hydroxylated MgO(111), with 13.1 bridging OH per nm², recoil ejection of H from the surface, kick along the outward normal to the H atom, which has 1 H-O bond to the surface and is outermost, 0.91 nm² cell at 0 K, one trajectory after a recoil of 5.644 eV | r2SCAN molecular dynamics | perpendicular kinetic energy E⊥ of H at 1.81 fs: 2.99 eV | perpendicular kinetic energy E⊥ of H at 4.72 fs: 0.96 eV | perpendicular kinetic energy E⊥ of H at 9.66 fs: 0.38 eV | perpendicular kinetic energy E⊥ of H at 16.9 fs: 0.21 eV
surface obtained by adding 21.2 H atoms per nm² to bare W(110), recoil ejection of H from the surface, kick along the outward normal to the H atom, which has 2 H-W bonds to the surface and is outermost, 0.85 nm² cell at 0 K, one trajectory after a recoil of 2.985 eV | r2SCAN molecular dynamics | perpendicular kinetic energy E⊥ of H at 2.34 fs: 2.30 eV | perpendicular kinetic energy E⊥ of H at 5.26 fs: 1.18 eV | perpendicular kinetic energy E⊥ of H at 9.69 fs: 0.44 eV | perpendicular kinetic energy E⊥ of H at 16.59 fs: 0.20 eV | perpendicular kinetic energy E⊥ of H at 24.11 fs: 0.14 eV
dimerized Ge(100) (2×1) with a single H chemisorbed on every dimer atom, recoil ejection of H from the surface, kick 50° from the outward normal at a random open azimuth to the H atom, which has 1 H-Ge bond to the surface and is outermost, 1.28 nm² cell at 0 K, one trajectory after a recoil of 3.892 eV | r2SCAN molecular dynamics | perpendicular kinetic energy E⊥ of H at 3.66 fs: 0.62 eV | perpendicular kinetic energy E⊥ of H at 10.35 fs: 0.15 eV | perpendicular kinetic energy E⊥ of H at 21.11 fs: 0.09 eV | perpendicular kinetic energy E⊥ of H at 33.11 fs: 0.08 eV | perpendicular kinetic energy E⊥ of H at 45.91 fs: 0.07 eV
initially bare Mo(110), then modified (added H: 10.7 per nm²), recoil ejection of H from the surface, kick along the outward normal to the H atom, which has 3 H-Mo bonds to the surface and is outermost, 0.84 nm² cell at 0 K, one trajectory after a recoil of 3.305 eV | r2SCAN molecular dynamics | perpendicular kinetic energy E⊥ of H at 2.2 fs: 2.78 eV | perpendicular kinetic energy E⊥ of H at 4.75 fs: 1.74 eV | perpendicular kinetic energy E⊥ of H at 7.53 fs: 0.91 eV | perpendicular kinetic energy E⊥ of H at 12.43 fs: 0.38 eV | perpendicular kinetic energy E⊥ of H at 19.59 fs: 0.18 eV